[PBEsol] Pb3SnS2Te2 [Cm]: V/N = 28.8 Å^3/atom